DFT results

a collision-limit estimate on CCSD(T)//PBE0-D3(BJ) gives the gas-phase reaction SnMe → Sn + Me (remark: not checked against measurements; spin-orbit coupling is treated only roughly) a maximum possible log10 k∞ at 200 °C, k∞ in s⁻¹ of -7.2, a maximum possible log10 k∞ at 300 °C, k∞ in s⁻¹ of -3.3 and a maximum possible log10 k∞ at 400 °C, k∞ in s⁻¹ of -0.6.
rev-vdW-DF2 predicts that subsurface F_i beneath Al/Ni-terminated NiAl(110) (1.4 fluorine atoms per nm², in the most stable of the sites lying 2.15 to 4.3 Å under the surface) has a height of the fluorine atom over the uppermost atoms of the pristine surface of -2.59 Å, a distance between F and the closest Al atom of 1.83 Å, a distance between F and the closest Ni atom of 2.07 Å and a F Bader charge of -0.99 e.